First-principles data

GGA-PBEsol gives monoclinic RuSbS (space group P2₁/c) (+1.5% [010] uniaxial strain, lateral dimensions fixed) a directionally averaged hole effective mass (harmonic mean) of 0.610 m₀, a strain energy Es of 3.906 meV per atom and a uniaxial stress (tension positive) of 4.709 GPa.

GGA-PBE gives orthorhombic Na₂Sb₂O₃Se (space group Imm2) a directionally averaged hole effective mass (harmonic mean) of 0.778 m₀.

vdW-DF2 predicts that orthorhombic InBN₂ (space group Pmm2) (remark: doubtful) has a directionally averaged hole effective mass (harmonic mean) of 0.401 m₀.

GLLB-SC gives monoclinic HgCs₂Cl₄ (space group P2₁) (ε_biax = +1.6% in the (010) plane, all other strains zero) (remark: doubtful) a directionally averaged hole effective mass (harmonic mean) of 1.749 m₀.

AM05 gives monoclinic ordered Cd₀.₅Hg₀.₅S (space group Cm) a directionally averaged hole effective mass (harmonic mean) of 0.190 m₀.

GGA-PBEsol predicts that orthorhombic ordered Na₀.₂₅Li₀.₇₅H (space group Pmmm) (ε_biax = +0.75% in the (100) plane) has a directionally averaged hole effective mass (harmonic mean) of 0.612 m₀, a strain energy Es of 0.014 meV per atom and a direction-averaged in-plane stress σip (positive for tension) of 0.663 GPa.

DFT-LDA predicts that rhombohedral AlInO₃ (space group R3̄c) has a directionally averaged hole effective mass (harmonic mean) of 1.598 m₀.

TPSS gives tetragonal Al₂GaYN₄ (space group P4̄2m) (strained +3.6% in shear between [110] and [001]) a directionally averaged hole effective mass (harmonic mean) of 1.596 m₀.

mBJ predicts that rhombohedral ordered W₀.₅Mo₀.₅S₂ (space group R3m) has a directionally averaged hole effective mass (harmonic mean) of 0.675 m₀.

PBE+D3(BJ) predicts that monoclinic Al₂GaBN₄ (space group Cm) (remark: doubtful) has a directionally averaged hole effective mass (harmonic mean) of 0.838 m₀.

rev-vdW-DF2 predicts that W2S3Te (space group Pmn21) has a directionally averaged hole effective mass (harmonic mean) of 1.480 m₀.

r²SCAN predicts that trigonal ordered Sn₀.₂Si₀.₈C (space group P3m1) has a directionally averaged hole effective mass (harmonic mean) of 0.600 m₀.

GGA-PBEsol predicts that tetragonal SnHf₃O₈ (space group P4̄m2) (at 6 GPa) has a directionally averaged hole effective mass (harmonic mean) of 1.468 m₀.

rSCAN gives orthorhombic LiCsO (space group Cmcm) a directionally averaged hole effective mass (harmonic mean) of 3.228 m₀.

r²SCAN gives rutile SnO₂ (at 8 GPa) a directionally averaged hole effective mass (harmonic mean) of 1.391 m₀.

GGA-PBE predicts that rhombohedral CoCrO₃ (space group R3c) (remark: not the ground state) has a directionally averaged hole effective mass (harmonic mean) of 3.497 m₀ and a largest atomic spin magnetic moment of 2.547 Bohr magnetons.

GGA-PBEsol predicts that hexagonal HfSiC₂ (space group P6₃mc) has a directionally averaged hole effective mass (harmonic mean) of 0.382 m₀, an isotropic shear modulus μ (Hill approximation) of 56.13 GPa, a VRH-averaged elastic modulus E of 152.0 GPa, a second-order elastic constant C11 of 291.6 GPa and a second-order elastic constant C12 of 101.9 GPa.

r²SCAN predicts that orthorhombic Ti₂PbSrO₆ (space group Imm2) (+3% axial strain in the [001] direction) has a directionally averaged hole effective mass (harmonic mean) of 1.157 m₀, a strain energy Es of 4.815 meV per atom and a uniaxial stress (tension positive) of 3.984 GPa.

r²SCAN predicts that orthorhombic SnWO₄ has a directionally averaged hole effective mass (harmonic mean) of 1.851 m₀.

r²SCAN predicts that Ge3SiO8 (space group C2/m) (-1% uniaxial strain along [001]) has a directionally averaged hole effective mass (harmonic mean) of 1.295 m₀, a strain energy Es of 0.632 meV per atom and a uniaxial stress (tension positive) of -2.468 GPa.

GLLB-SC predicts that defect stannite In₂ZnSe₄ has a directionally averaged hole effective mass (harmonic mean) of 0.330 m₀.

optB88-vdW predicts that YTaBr7Cl (space group P1) (+2.4% biaxial strain in the (100) plane) (remark: doubtful) has a directionally averaged hole effective mass (harmonic mean) of 1.593 m₀.

r²SCAN gives orthorhombic ordered Sn₀.₅Si₀.₂₅Ge₀.₂₅O₂ (space group Pmmm) (-0.5% axial strain in the [100] direction) a directionally averaged hole effective mass (harmonic mean) of 1.746 m₀, a strain energy Es of 0.355 meV per atom and a uniaxial stress (tension positive) of -1.925 GPa.

GFN1-xTB (tight binding) predicts that gamma-CuI (space group F-43m) (+2% biaxial strain in the (111) plane, other dimensions held) has a directionally averaged hole effective mass (harmonic mean) of 0.958 m₀, a strain energy Es of 8.755 meV per atom and a direction-averaged in-plane stress σip (positive for tension) of 2.257 GPa. In the lab, unstrained CuI (F-43m) shows a hole mass of 1.4 m_e (from emission band temperature shift, exciton-electron collision emission).